Calculated properties

O(F) in rutile magnesium fluoride (substituted fraction x = 1/16) was studied in SevenNet-l3i5 (machine-learned potential), where its substitution energy E_sub equals 4.1 eV.
Within revPBE+D3(BJ), Bi(Ge) (site 3 of 3) in ordered Ge1.5Si1.5N4 (#6) (substituted fraction x = 1/6) (remark: doubtful: it includes the strain energy of another functional's geometry) is found to have a substitution energy E_sub of 5.5 eV.
Sn substituting for P in In4PAs2Sb (P3m1) (1 in 4) was studied in PBEsol, where its substitution energy E_sub equals 0.9 eV.
Hg(Al) (site 1 of 2) in Al2In5P7 (#8) (substituted fraction x = 1/6) was studied in SevenNet-l3i5+D3(BJ) (machine-learned potential), where its substitution energy E_sub equals 1.5 eV.
Sb(Hg) (next to 4 Te) in Hg2Cd2SeTe3 (#160) (substituted fraction x = 1/8) was studied in PBE+D3 (remark: doubtful: it includes the strain energy of another functional's geometry), where its substitution energy E_sub equals 1.1 eV.
Within r²SCAN, Zr(Ta) (next to 3 C) in Ta4CN (#164) (substituted fraction x = 1/16) (remark: doubtful: it includes the strain energy of another functional's geometry) is found to have a substitution energy E_sub of -0.1 eV.
C substituting for N in TiN (P63/mmc) (1 in 18) was studied in LDA (remark: doubtful: it includes the strain energy of another functional's geometry), where its substitution energy E_sub equals 2.8 eV.
Sn(In) (site 3 of 3) in ordered In1.5Ga0.5O3 (#146) (substituted fraction x = 1/12) was studied in AM05 (remark: doubtful: it includes the strain energy of another functional's geometry), where its substitution energy E_sub equals 0.5 eV.
Within PET-OMat-S (machine-learned potential), Si(Sb) in SrLiSb (#62) (substituted fraction x = 1/8) is found to have a substitution energy E_sub of 2.1 eV.
Fe(Ti) (site 3 of 3) in Ti3SrBa2O9 (#8) (substituted fraction x = 1/6) was studied in PBE (remark: doubtful), where its substitution energy E_sub equals 6.3 eV.
Within SevenNet-0 (machine-learned potential), Y(Ba) in cubic barium tin oxide (substituted fraction x = 1/7) is found to have a substitution energy E_sub of -0.5 eV.
Within PBE+D3(BJ), W(Mo) in NbMoSe4 (#187) (substituted fraction x = 1/4) is found to have a substitution energy E_sub of 0.4 eV.
O(N) in indium(III) nitride (substituted fraction x = 1/18) was studied in MACE-MPA-0 (machine-learned potential), where its substitution energy E_sub equals -2.7 eV.
Within PBEsol, Co(Ir) in IrMo3 (#223) (substituted fraction x = 1/8) is found to have a substitution energy E_sub of 0.7 eV.
Si(Sb) in a sheet of BiSbSeTe2 (substituted fraction x = 1/4) was studied in LAK (remark: doubtful: it includes the strain energy of another functional's geometry), where its substitution energy E_sub equals 1.4 eV.
Within r²SCAN, Cd substituting for Al (site 2 of 6) in Al3PAs2 (Cm) (1 in 18) is found to have a substitution energy E_sub of 2.0 eV.
Sb(Ge) (site 2 of 5) in ordered Sn0.2Si0.3Ge0.5 (#8) (substituted fraction x = 1/15) was studied in LDA (remark: doubtful: it includes the strain energy of another functional's geometry), where its substitution energy E_sub equals 0.6 eV.
Within PBE, Al substituting for Si (site 3 of 3) in Sn2GeSi3N8 (Pm) (1 in 6) is found to have a substitution energy E_sub of 0.8 eV.
N(C) in Ti2CO (#166) (substituted fraction x = 1/7) was studied in PBEsol, where its substitution energy E_sub equals -1.8 eV.
S substituting for Br (next to 3 Pb) in Pb2SnBr2I4 (P3m1) (1 in 8) was studied in PBE+D3(BJ), where its substitution energy E_sub equals 2.2 eV.
F substituting for O (site 1 of 9) in La5YO9 (Cm) (1 in 18) was studied in PBEsol, where its substitution energy E_sub equals 0.7 eV.
Within r2SCAN+D3(BJ), Sb substituting for W in NbWSe4 (P-6m2) (1 in 4) is found to have a substitution energy E_sub of 3.7 eV.
Cd(In) in indium monotelluride (#194) ((0001)-oriented, in-plane biaxial strain of -1.2%, 1 of 16 sites doped) was studied in LDA (remark: doubtful: it includes the strain energy of another functional's geometry), where its substitution energy E_sub equals 0.4 eV.
Within PET-OMat-S (machine-learned potential), P(S) (site 2 of 2) in 4H-zinc sulphide (substituted fraction x = 1/16) is found to have a substitution energy E_sub of 2.0 eV.
Within PBE, Sc substituting for Ba in Cs2BaHfS4 (P-3m1) (1 in 4) is found to have a substitution energy E_sub of -2.1 eV.
Pt(Ir) in hcp iridium (substituted fraction x = 1/36) was studied in PBEsol, where its substitution energy E_sub equals 0.3 eV.
F(O) (4-fold site) in hafnia (#61) (substituted fraction x = 1/32) was studied in PBEsol, where its substitution energy E_sub equals 2.1 eV.
Fe substituting for Ti in VTiCN (R3m) (1 in 7) was studied in AM05 (remark: doubtful: it includes the strain energy of another functional's geometry), where its substitution energy E_sub equals 3.8 eV.
Within LDA, In(Sn) in ordered Sn0.125Ge0.875 (#156) (substituted fraction x = 1/4) (remark: doubtful: it includes the strain energy of another functional's geometry) is found to have a substitution energy E_sub of 0.2 eV.
Within r²SCAN, Bi(As) (7-fold site) in zirconium diarsenide (#62) (substituted fraction x = 1/16) (remark: doubtful: it includes the strain energy of another functional's geometry) is found to have a substitution energy E_sub of 1.5 eV.
Within PET-OMAD-S (machine-learned potential), Sc(Ta) (site 2 of 2) in NbTa2Hf2C5 (#8) (substituted fraction x = 1/6) is found to have a substitution energy E_sub of -0.4 eV.
Within PBEsol, Sb(Si) in ordered Sn0.5Si0.5O2 (#65) (substituted fraction x = 1/4) is found to have a substitution energy E_sub of 4.5 eV.